{"compound": "orthorhombic Hf0.5Zr0.5O2 between W(001) electrodes with 6.0 more O per nm²", "system": "O atom (bonded to 1 W at 1.85 Å and 1 Hf at 1.95 Å with an angle of 127°; 2.7 Å from the defect's centre; 1.5 Å into the orthorhombic Hf0.5Zr0.5O2 from the electrode's outer plane that the polarization points away from) at F on O's site (1.9 Å into the orthorhombic Hf0.5Zr0.5O2 from the electrode's outer plane that the polarization points away from) in a stack", "method": "r2SCAN ΔSCF", "remark": "atoms' shifts narrowly missed their lab check; one small model of the interface; the stack has a lower, rebuilt form", "ΔBE (O 1s, same atom, with defect minus without) [eV]": 0.31}
{"compound": "H-Si(100)(2×1) with one Si-H bond on each dimer atom", "system": "one impact of a neutral 25 eV He atom, incident along the normal, on a line that passes 1.92 Å from Si 1.2 Å below the top and 0.14 Å from Si 2.5 Å below the top, slab at 0 K, at the moment of the greatest force on the projectile", "method": "r2SCAN meta-GGA", "remark": "not checked against measurements; the pseudopotentials make the closest collision's repulsion too low; one trajectory, not a mean", "potential energy referenced to the undisturbed surface and a distant projectile [eV]": 21.87}
{"compound": "aqueous cleavage of the Si-O bond of Si((CH2)3NH2)(OH)2-OSiH3 (a cluster model of a low-k film or a silane's monolayer) by OH⁻", "system": "3 extra explicit H2O, [etchant] = 1 M, associative pathway", "method": "ωB97M-V/SMD//B3LYP-D4", "remark": "this method missed its lab check", "E_elec(RC) rel. to isolated reactants [kJ mol⁻¹]": -71.5, "electronic energy ΔE of the first TS (formation of the silicon-oxygen bond) with the isolated reactants as zero [kJ mol⁻¹]": -27.4, "electronic energy of the adduct intermediate relative to the separated reactants [kJ mol⁻¹]": -51.1, "ΔE(TS2, Si–O cleavage) relative to separated reactants [kJ mol⁻¹]": -34.9, "relative electronic energy of the product complex (separated reactants set to zero) [kJ mol⁻¹]": -73.9}
{"compound": "Ru at the coincidence interface of Cu(111) with N-terminated TiN(111)", "system": "one solute atom per 0.66 nm², matched at 4:3 surface cells, rotated by 30°, TiN strained by -2.4% and -2.4%", "method": "r2SCAN meta-GGA", "remark": "not checked against measurements; an idealized interface, with no sites tried inside the TiN; the two sides sheared, so it depends on the coverage", "free-surface segregation energy of a solute from a substitutional site in bulk Cu to the TiN fracture surface (negative if bound) [eV]": -0.30}
{"compound": "amorphous SiO2 with 4.1 OH per nm²", "system": "reaction O-H* + AlMe3 → O-AlMe2* + CH4 (AlMe3 = trimethylaluminium) at a full inhibitor layer of (dimethylamino)trimethylsilane (bound by SiMe3(NMe2) + H* → SiC3H9* + C2H7N; 2.8 per nm²), less one molecule per cell,, 1.45 nm² cell, gas at 10 Pa", "method": "transition-state theory on HSE06-D3(BJ)//r2SCAN+rVV10", "remark": "not checked against measurements; one patch of a glass that a learned potential made; the slab has a lower form; with estimated vibrations", "log10 of the site-normalised net rate (s⁻¹) at 150 °C, parallel reactions not considered": 0.6, "log10 of the site-normalised net rate (s⁻¹) at 250 °C, parallel reactions not considered": 0.1, "log10 of the site-normalised net rate (s⁻¹) at 350 °C, parallel reactions not considered": -0.2}
{"compound": "amorphous gallium zinc oxide with an atomic Ga:Zn ratio of 1:5", "system": "Zn atom (bonded to 4 O; 2.80 Å from the defect) at an O vacancy holding two H (charge +2; as one H on metal and a hydroxyl; the missing O was bonded to 2 Ga and 1 Zn; nearest metals Ga at 1.4 Å, Zn at 1.9 Å, Ga at 2.3 Å, Zn at 3.6 Å and Zn at 3.6 Å)", "method": "r2SCAN meta-GGA", "remark": "such values missed their lab check; a learned potential made the glass; includes a lasting rearrangement of the glass", "⁶⁷Zn NQCC (C_Q) [MHz]": -16.4, "EFG tensor asymmetry": 0.70}
{"compound": "initially bare InP(110), after adsorbing 12.2 H per nm²", "system": "1.47 nm² cell", "method": "r2SCAN+rVV10", "remark": "a rebuilt layer, which a real surface needn't reach", "average Bader atomic charge before the modification, for lifted surface In bonded to 2 of the added H [e]": 0.87, "mean q_Bader(In) after modification, lifted surface In bonded to 2 added H atoms [e]": 1.05, "initial mean length of the In–P back bonds that survive modification, for surface In that ends up lifted and bonded to 2 added H [Å]": 2.509, "d_avg of uncleaved indium–phosphorus back bonds once the surface is modified (lifted surface In carrying 2 added H) [Å]": 2.638}
{"compound": "amorphous InGaZnO_x (In/Ga/Zn molar ratio 2/1/1)", "system": "18 Ga atoms, defect-free quenched configuration #7", "method": "r2SCAN meta-GGA", "remark": "not checked against measurements; a learned potential made the glass", "standard deviation of per-atom Ga 1s binding-energy shifts in the initial-state approximation [eV]": 0.24, "minimum minus mean Ga 1s binding energy in the initial-state approximation [eV]": -0.46, "largest positive deviation of the initial-state Ga 1s core-electron binding energy (CEBE) from its mean over the atoms [eV]": 0.56}
{"compound": "clean TiN(100)", "system": "reaction [C2H3O2]* + Hf(NMe2)4 → NMe2* + [C2H3O2]Hf(NMe2)3* (Hf(NMe2)4 = tetrakis(dimethylamido)hafnium) at a full inhibitor layer of acetic acid (bound by AcOH → C2H3O2* + ½ H2; 5.6 per nm²), 1.78 nm² surface unit cell", "method": "r2SCAN+rVV10", "remark": "not checked against measurements; from a constrained structure, not a true saddle", "transition-state energy referenced to the reactants at infinite separation [eV]": 2.70}
{"compound": "CH3CHC adsorbed on Si-terminated C49-TiSi2(021) (axes a < c < b)", "method": "rev-vdW-DF2", "Bader charge on the adsorbate (net) [e]": -2.10, "ΔΦ_ads at an area of 1.36 nm² per adsorbate [eV]": -0.26, "highest unscaled harmonic adsorbate frequency ω_max [cm⁻¹]": 3005}
{"compound": "C₂H₅ adsorbed at the Ru/Si-terminated (110) face of CsCl-type RuSi", "method": "optB88-vdW//rev-vdW-DF2", "remark": "the same calculation in rev-vdW-DF2 missed its lab check", "reaction energy of formation from gaseous CH₄ and gaseous H₂ [eV]": 1.08}
{"compound": "amorphous indium zinc oxide with an atomic In:Zn ratio of 1:1", "system": "O atom (bonded to 3 In and 1 Zn; 3.22 Å from the defect) at an O vacancy (charge +2; the missing O was bonded to 3 In and 1 Zn; nearest metals Zn at 2.1 Å, In at 2.4 Å, In at 2.6 Å, In at 2.7 Å and Zn at 2.8 Å)", "method": "r2SCAN meta-GGA", "remark": "not checked against measurements; a learned potential made the glass; without the cell's charged background, about 0.2 eV higher per unit of positive charge; with the core hole its sign may differ", "O 1s binding energy shift in the initial-state approximation, relative to the O mean in the pristine film [eV]": 0.04, "ΔEB(O 1s, initial state) with respect to the same site in the defect-free cell [eV]": 0.15}
{"compound": "amorphous Si₃N₄ film surface with NH₂ and NH site densities of 4.3 and 4.3 nm⁻², respectively", "system": "reaction N-H* + Ru(EtCp)(dmpd) → N-Ru(EtCp)* + Hdmpd (Ru(EtCp)(dmpd) = (2,4-dimethylpentadienyl)(ethylcyclopentadienyl)ruthenium) at a full inhibitor layer of acetic acid (bound by AcOH + NH2* → C2H3O2* + NH3; 4.3 per nm²), less one molecule per cell,, 1.16 nm² surface unit cell", "method": "HSE06-D3(BJ)//r2SCAN+rVV10", "remark": "not checked against measurements; its edge-sharing tetrahedra may be unusually reactive; one patch of a glass that a learned potential made; the slab has a lower form", "energy of the adsorbed products relative to the separated reactants [eV]": 1.20, "reaction energy to the fully separated products, referenced to the separated reactants [eV]": 1.78}
{"compound": "Al", "space_group": "No. 225", "system": "substitutional-interstitial Ru-H pair (Ru on the Al site), 108-site supercell, pair separation 3.33 Å, 2 common host neighbors, H coordinated by 4 Al", "method": "PBEsol on rescaled r2SCAN geometries", "remark": "not checked against measurements; takes r2SCAN's k-mesh correction, which is too large for this functional", "E_bind (> 0 attractive, < 0 repulsive) [eV]": 0.059}
{"compound": "hydroxylated wurtzite ZnO(0001), with 5.6 bridging OH per nm²", "system": "reaction OH* + aniline → NHPh* + H2O, 1.08 nm² cell, gas at 10 Pa", "method": "transition-state theory on HSE06-D3(BJ)//r2SCAN+rVV10", "remark": "not checked against measurements; the polar slab has an unscreened field", "Ea for desorption of the gaseous product (Arrhenius, 250 °C) [eV]": 0.91, "250 °C desorption rate constant of the gaseous product, as log10(k/s⁻¹)": 7.7}
{"compound": "wurtzite GaN co-doped with Ca (8.33% of cation sites) and Ta (4.17% of cation sites)", "system": "0 GPa, Ga₄₂Ca₄Ta₂N₄₈ quasirandom supercell, single configuration", "method": "r2SCAN+rVV10", "Bader charge of Ga (average) [e]": 1.65, "Bader charge of Ca (average) [e]": 1.45, "Bader charge of Ta (average) [e]": 2.49, "Bader charge of N (average) [e]": -1.67}
{"compound": "P_S defect in a free-standing 1T-ZrS₂ monolayer", "method": "HSE06 hybrid DFT", "remark": "not checked against measurements", "formation energy when neutral (from black P and α-S) [eV]": 3.05}
{"compound": "gas-phase reaction Al(C2H5)F2 → Al(C2H5)F + F", "method": "r2SCAN-D4//PBE0-D3(BJ)", "remark": "not checked against measurements", "reaction enthalpy ΔrH at T = 298 K [kJ mol⁻¹]": 644.5}
{"compound": "*OSiO → *SiO + *O over Ir(211)", "method": "harmonic transition-state theory on rev-vdW-DF2", "remark": "this method missed its lab check on barriers", "log10 of the forward rate constant in s⁻¹ at 200 °C": -0.8, "log10 of the forward rate constant in s⁻¹ at 300 °C": 1.6, "log10 of the forward rate constant in s⁻¹ at 400 °C": 3.3, "300 °C reverse rate constant per site at unit coverages, log10(k/s⁻¹)": -0.2}
{"compound": "bare Ru(0001)", "system": "tetrakis(dimethylamido)hafnium adsorbed on a full inhibitor layer of HCOOH (bound by HCOOH → CHO2* + ½ H2; 7.6 per nm²), 1.57 nm² cell", "method": "transition-state theory on rev-vdW-DF2//r2SCAN+rVV10", "remark": "not checked against measurements; with estimated vibrations", "Arrhenius activation energy of molecular desorption at 250 °C [eV]": 0.69, "log10 of the rate coefficient for molecular desorption in s⁻¹ at 150 °C": 10.9, "log10 of the rate coefficient for molecular desorption in s⁻¹ at 250 °C": 12.5}
{"compound": "gas-phase ion-pair formation e⁻ + Si(nPr)F2 → Si(nPr)F⁺ + F⁻ + e⁻", "method": "PBE0-D3(BJ)//ωB97X-D3(BJ)", "remark": "not checked against measurements", "minimum energy thermochemically required for the reaction at 0 K [eV]": 10.07}
{"compound": "surface-fluorinated β-Ga₂O₃(010), 11.6 F nm⁻²", "system": "ligand transfer F* + SiHCl(CH3)2 → Cl* + SiHF(CH3)2, which hands Cl to a top Ga atom (originally bonded to 3 F and 2 O), surface unit cell of 1.37 nm²", "method": "ωB97M-V//r2SCAN+rVV10", "remark": "not checked against measurements; the ligand ends on another atom; the surface is metastable, as it has a lower form", "energy of the separated products relative to the separated reactants [eV]": -0.75}
{"compound": "a (100) superlattice of rutile TiO2 and SnO2", "system": "1 and 3 cation planes in turn, stress-free, space group P2", "method": "r2SCAN+rVV10", "remark": "not checked against measurements", "effective co-ordination number of tin": 6, "maximum displacement of tin atoms from their ideal sites [Å]": 0.05, "maximum displacement of oxygen atoms from their ideal sites [Å]": 0.08}
{"compound": "H-precovered 4H-SiC(000-1) surface with bilayer steps, bare only where the reaction needs open sites", "system": "reaction F* + H* → HF(g) (recombinative desorption) at an atom of a step's edge and a top atom bonded to it (Si-F and C-H), surface cell area 2.62 nm²", "method": "RPBE//r2SCAN+rVV10", "remark": "r2SCAN+rVV10 missed its lab check on barriers; the saddle may be that of another motion", "activation energy barrier (Ea) [eV]": 3.59, "reverse activation barrier measured from the adsorbed final state [eV]": -0.01, "energetic span δE, max(Ej − Ei) with state j after state i, desorption included [eV]": 3.74}